First-principles data

We ran GGA-PBE on In2Ni (P-3m1) (remark: without LO-TO splitting) and found that its top optical phonon is 194 cm-1.